First-principles data

HSE06-D3(BJ)//r2SCAN+rVV10 run on hydroxylated rutile-SnO2(110) carrying 4.7 terminal OH nm⁻² and 4.7 bridging OH nm⁻², reaction O-Sn(NMe2)3* + OH → O-Sn(NMe2)2(OH)* + NMe2 (ligand's substitution by a radical; following O-H* + Sn(NMe2)4 → O-Sn(NMe2)3* + HNMe2; the grafted Sn is bonded to one O and one OH of the surface), 1.29 nm² cell (remark: not checked against measurements; sensitive to the slab's thickness; the starting surface has a lower form) finished: ΔE_rxn from the separated reactants to the separated products = -1.56 eV